Computed values

the Σ57 (871)[-111] symmetric tilt grain boundary in fcc Ir by PBEsol with spin–orbit coupling + Landauer transport (remark: the same calculation in r2SCAN missed its lab check) -> resistance-area product 0.396 fΩ m², mean electron reflection probability 43.3 %, area-normalized Landauer conductance 1.092 ×10¹⁵ S/m²
(42-61) twin boundary of HCP Ru by PBEsol + Landauer transport (remark: the same calculation in r2SCAN missed its lab check) -> resistance-area product 0.687 fΩ m², mean electron reflection probability 50.3 %, area-normalized Landauer conductance 0.7319 ×10¹⁵ S/m²
asymmetric 46.4° grain boundary (12 -11 5)/(16 -3 -5) (Σ29) in bcc W by PBEsol + Landauer transport (remark: the same calculation in r2SCAN missed its lab check) -> resistance-area product 1.42 fΩ m², average reflection probability R for electrons incident from the (12 -11 5) grain 56.1 %, average reflection probability R for electrons incident from the (16 -3 -5) grain 57.8 %, area-normalized Landauer conductance 0.4003 ×10¹⁵ S/m²
4 atomic planes of hcp Re(0001) sandwiched between two fcc Rh(111) electrodes, bottom → top, strain ε_max = 1.7%, 0° between close-packed rows, aligned leads by PBEsol + Landauer transport (remark: the same calculation in r2SCAN missed its lab check on sharp joins of pure metals; an idealized interface; a lower structure may exist) -> resistance-area product 1.15 fΩ m², mean electron reflection probability 71.6 %, area-normalized Landauer conductance 0.6224 ×10¹⁵ S/m²
Lu-rich antiphase boundary on (1 0 0) with displacement vector 1/2[1 -1 0] in L12 Al3Lu by LAK + Landauer transport (remark: the same calculation in r2SCAN missed its lab check on pure metals' clean boundaries) -> resistance-area product 2.61 fΩ m², mean electron reflection probability 59.9 %, area-normalized Landauer conductance 0.2295 ×10¹⁵ S/m²
fcc Cu(111) / 4 atomic planes of fcc Ir(111) / fcc Cu(111) junction, layers given from bottom to top, coincidence supercell of 13:12:13 surface cells, strain ≤ 2.1%, close-packed directions rotated by 16° then 16° from one crystal to the next, both leads in the same orientation by r2SCAN + Landauer transport (remark: this method missed its lab check on sharp joins of pure metals; an idealized interface) -> resistance-area product 0.525 fΩ m², mean electron reflection probability 36.9 %, area-normalized Landauer conductance 0.7019 ×10¹⁵ S/m²
asymmetric (1 0 1)/(4 3 -5) interface between Os2Al3-type Ru2Al3 grains misoriented by 44° by r2SCAN + Landauer transport (remark: this method missed its lab check on pure metals' clean boundaries) -> resistance-area product 2.36 fΩ m², average reflection probability R for electrons incident from the (1 0 1) grain 52.5 %, average reflection probability R for electrons incident from the (4 3 -5) grain 55.2 %, area-normalized Landauer conductance 0.2286 ×10¹⁵ S/m²
Σ59 (553)[1-10] symmetric tilt grain boundary in CsCl-type RuAl by PBEsol + Landauer transport (remark: the same calculation in r2SCAN missed its lab check on pure metals' clean boundaries) -> resistance-area product 1.03 fΩ m², mean electron reflection probability 58.8 %, area-normalized Landauer conductance 0.5699 ×10¹⁵ S/m²
Σ31 (651)[-111] symmetric tilt grain boundary in fcc Rh by PBEsol + Landauer transport (remark: the same calculation in r2SCAN missed its lab check) -> resistance-area product 0.336 fΩ m², mean electron reflection probability 43.6 %, area-normalized Landauer conductance 1.299 ×10¹⁵ S/m²
the bcc Mo(110) / 45.5 O atoms per nm² / hcp Ru(0001) junction, listed from the bottom up, matched at 14:15 surface cells, strained by up to 1.4%, each crystal's close-packed rows turned from the last one's by 11° by PBEsol + Landauer transport (remark: the same calculation in r2SCAN missed its lab check on sharp joins of pure metals; an idealized interface; its magnetic state is unsure; a lower structure may exist) -> resistance-area product 6.45 fΩ m², mean electron reflection probability for incidence from the lower Mo 88.6 %, average reflection probability R for electrons incident from the upper Ru side 91.6 %, area-normalized Landauer conductance 0.1397 ×10¹⁵ S/m²
the CsCl-type NiAl(110) / one sheet of 2H-TaS2 / CsCl-type NiAl(110) junction, listed from the bottom up, matched at 4:5:4 surface cells, strained by up to 1.4%, each crystal's close-packed rows turned from the last one's by 25° then 25°, taking the sheet's zigzag rows by LAK + Landauer transport (remark: the same calculation in r2SCAN missed its lab check on sharp joins of pure metals; an idealized interface) -> resistance-area product 11.6 fΩ m², mean electron reflection probability 92.2 %, area-normalized Landauer conductance 0.07917 ×10¹⁵ S/m²
Σ83 (992)[1-10] symmetric tilt grain boundary in bcc Mo by PBEsol + Landauer transport (remark: the same calculation in r2SCAN missed its lab check) -> resistance-area product 0.737 fΩ m², mean electron reflection probability 47.2 %, area-normalized Landauer conductance 0.6407 ×10¹⁵ S/m²
bcc Mo(110) / 4 atomic planes of hcp Ti(0001) / bcc W(110) junction, layers bottom-up, 15:14:15 surface cells, max. strain 1.2%, close-packed directions parallel by PBEsol + Landauer transport (remark: the same calculation in r2SCAN missed its lab check on sharp joins of pure metals; an idealized interface) -> resistance-area product 2.87 fΩ m², mean electron reflection probability for incidence from the lower Mo 78.2 %, average reflection probability R for electrons incident from the upper W side 70.9 %, area-normalized Landauer conductance 0.2602 ×10¹⁵ S/m²
the C11b MoSi2(110) / 15.5 O atoms per nm² / C11b MoSi2(110) junction, listed from the bottom up, close-packed rows parallel by LDA + Landauer transport (remark: the same calculation in r2SCAN missed its lab check on sharp joins of pure metals; an idealized interface; sensitive to the cell, as the crystal has few channels; its magnetic state is unsure; a lower structure may exist) -> resistance-area product 40.5 fΩ m², mean electron reflection probability 83.1 %, area-normalized Landauer conductance 0.02052 ×10¹⁵ S/m²
fcc Ir/CsCl-type IrAl interface with (111)/(110) orientation, bottom-up layer order, 15:8 surface-cell ratio, up to 1.9% applied strain, close-packed rows parallel by r2SCAN + Landauer transport (remark: this method missed its lab check on sharp joins of pure metals; an idealized interface) -> resistance-area product 4.55 fΩ m², mean electron reflection probability for incidence from the lower Ir 91.5 %, mean backscattering probability for electrons from the upper IrAl 50.8 %, area-normalized Landauer conductance 0.1564 ×10¹⁵ S/m²
the Σ99 (557)[1-10] symmetric tilt grain boundary in fcc Al by LAK + Landauer transport (remark: the same calculation in r2SCAN missed its lab check) -> resistance-area product 0.365 fΩ m², mean electron reflection probability 33.4 %, area-normalized Landauer conductance 0.9156 ×10¹⁵ S/m²
fcc Ir(111) / D023 Al3Zr(114) junction, written bottom/top, 28:3 surface unit cells matched, mismatch strain up to 1.4%, each crystal twisted by 13° from the previous one (close-packed rows) by r2SCAN + Landauer transport (remark: this method missed its lab check on sharp joins of pure metals; an idealized interface) -> resistance-area product 1.95 fΩ m², mean electron reflection probability for incidence from the lower Ir 85.1 %, mean backscattering probability for electrons from the upper Al3Zr 25.5 %, area-normalized Landauer conductance 0.2838 ×10¹⁵ S/m²
Σ59 (7-13)[11-2] symmetric tilt grain boundary in fluorite NiSi2 by PBEsol + Landauer transport (remark: the same calculation in r2SCAN missed its lab check on pure metals' clean boundaries) -> resistance-area product 3.25 fΩ m², mean electron reflection probability 65.1 %, area-normalized Landauer conductance 0.2002 ×10¹⁵ S/m²
the bcc W(110) / 7 atomic planes of N-terminated rock-salt TiN(111) / bcc W(110) junction, listed from the bottom up, matched at 10:9:10 surface cells, strained by up to 1.3%, close-packed rows parallel by PBEsol + Landauer transport (remark: the same calculation in r2SCAN missed its lab check on sharp joins of pure metals; an idealized interface) -> resistance-area product 2.33 fΩ m², mean electron reflection probability 67.6 %, area-normalized Landauer conductance 0.2901 ×10¹⁵ S/m²
Mo(110)/W5Si3/Mo(110) heterostructure with bcc Mo and a melt-and-quench W5Si3 layer of about 10 Å, minimum-energy sample out of 3 small ones, bottom layer first, close-packed directions ∥ by PBEsol + Landauer transport (remark: the same calculation in r2SCAN missed its lab check on sharp joins of pure metals; a learned potential made the glass; the film is partly ordered) -> resistance-area product 2.64 fΩ m², mean electron reflection probability 76.0 %, area-normalized Landauer conductance 0.2877 ×10¹⁵ S/m²
(31-42) twin boundary of HCP Zr by PBEsol + Landauer transport (remark: the same calculation in r2SCAN missed its lab check; may depend on the cell's size) -> resistance-area product 2.89 fΩ m², mean electron reflection probability 60.3 %, area-normalized Landauer conductance 0.2083 ×10¹⁵ S/m²
Mo-terminated A15 Mo3Si(001) / 2.8 O atoms per nm² / Mo2Si-terminated A15 Mo3Si(001) junction, stacking from bottom to top, close-packed rows parallel by PBEsol + Landauer transport (remark: the same calculation in r2SCAN missed its lab check on sharp joins of pure metals; an idealized interface) -> resistance-area product 0.656 fΩ m², mean electron reflection probability 34.3 %, area-normalized Landauer conductance 0.5228 ×10¹⁵ S/m²
Σ51 (117)[1-10] symmetric tilt grain boundary in rock-salt HfN by LAK + Landauer transport (remark: the same calculation in r2SCAN missed its lab check on pure metals' clean boundaries) -> resistance-area product 3.00 fΩ m², mean electron reflection probability 76.4 %, area-normalized Landauer conductance 0.2550 ×10¹⁵ S/m²
antiphase boundary on (1 1 1) with displacement vector 1/2[1 -1 0] in L12 Al3Sc by PBEsol + Landauer transport (remark: the same calculation in r2SCAN missed its lab check on pure metals' clean boundaries) -> resistance-area product 1.17 fΩ m², mean electron reflection probability 38.9 %, area-normalized Landauer conductance 0.3338 ×10¹⁵ S/m²
Σ9 (221)[1-10] symmetric tilt grain boundary in CsCl-type RhAl by PBEsol + Landauer transport (remark: the same calculation in r2SCAN missed its lab check on pure metals' clean boundaries) -> resistance-area product 2.22 fΩ m², mean electron reflection probability 48.8 %, area-normalized Landauer conductance 0.2201 ×10¹⁵ S/m²
(10-12) twin boundary in WC-type WC by r2SCAN + Landauer transport (remark: this method missed its lab check on pure metals' clean boundaries) -> resistance-area product 4.21 fΩ m², mean electron reflection probability 52.0 %, area-normalized Landauer conductance 0.1233 ×10¹⁵ S/m²
bcc Mo(110) / about 7 Å of melt-quenched MoO2 / bcc W(110) junction, the lowest in energy of 3 small samples, listed from the bottom up, strained by up to 0.3%, close-packed rows parallel by PBEsol + Landauer transport (remark: the same calculation in r2SCAN missed its lab check on sharp joins of pure metals; a learned potential made the glass; the film has reacted with the leads) -> resistance-area product 6.87 fΩ m², mean electron reflection probability for incidence from the lower Mo 89.2 %, average reflection probability R for electrons incident from the upper W side 86.0 %, area-normalized Landauer conductance 0.1275 ×10¹⁵ S/m²
interface between hcp Ru(0001) and fcc Ir(111), listed from the bottom up, strained by up to 0.3%, each crystal's close-packed rows turned from the last one's by 22° by r2SCAN + Landauer transport (remark: this method missed its lab check; an idealized interface) -> resistance-area product 0.667 fΩ m², mean electron reflection probability for incidence from the lower Ru 51.4 %, average reflection probability R for electrons incident from the upper Ir side 57.2 %, area-normalized Landauer conductance 0.8151 ×10¹⁵ S/m²
fcc Ir/MnP-type NiSi interface with (111)/(010) orientation, written bottom/top, 13:3 surface unit cells matched, mismatch strain up to 2.6%, each crystal twisted by 3° from the previous one (close-packed rows) by PBEsol with spin–orbit coupling + Landauer transport (remark: the same calculation in r2SCAN missed its lab check on sharp joins of pure metals; an idealized interface) -> resistance-area product 1.33 fΩ m², mean electron reflection probability for incidence from the lower Ir 77.7 %, mean backscattering probability for electrons from the upper NiSi 28.5 %, area-normalized Landauer conductance 0.4001 ×10¹⁵ S/m²
the Σ33 (441)[1-10] symmetric tilt grain boundary in bcc Ta by r2SCAN + Landauer transport (remark: this method missed its lab check; may depend on the cell's size) -> resistance-area product 0.775 fΩ m², mean electron reflection probability 57.0 %, area-normalized Landauer conductance 0.7363 ×10¹⁵ S/m²
B1/fcc heterointerface with ZrN(001) ∥ Ir(111), written bottom/top, 3:5 surface unit cells matched, mismatch strain up to 1.3%, each crystal twisted by 14° from the previous one (close-packed rows) by r2SCAN + Landauer transport (remark: this method missed its lab check on sharp joins of pure metals; an idealized interface) -> resistance-area product 9.70 fΩ m², average interface reflection coefficient for electrons coming from the ZrN below 90.9 %, average reflection probability R for electrons incident from the upper Ir side 95.0 %, area-normalized Landauer conductance 0.09583 ×10¹⁵ S/m²
Σ21 (4-21)[11-2] symmetric tilt grain boundary in bcc Nb by PBEsol + Landauer transport (remark: the same calculation in r2SCAN missed its lab check) -> resistance-area product 0.555 fΩ m², mean electron reflection probability 51.5 %, area-normalized Landauer conductance 0.9281 ×10¹⁵ S/m²